r²SCAN+rVV10 shifted to the HSE06 gap gives AgCs$_2$Np$_3$S$_8$ (P1) a refractive index at 589 nm (at 49° from b) of 2.18, a refractive index at 589 nm (at 37° from a) of 2.31 and a refractive index at 589 nm (at 39° from c) of 2.27.

DFT (r2SCAN) gives Ga$_2$GeSr$_2$ (C2/m) a volume of 27 Å³/atom.

DFT (r2SCAN) predicts that AgIn$_3$La$_2$Zn$_4$ (P$\bar{4}$m2) has a wavelength (dip in reflectance) of 420 nm and a reflectance (dip in reflectance) of 47 %.

DFT (r2SCAN) predicts that AsCuTe (Pnma) has a volume of 25 Å³/atom.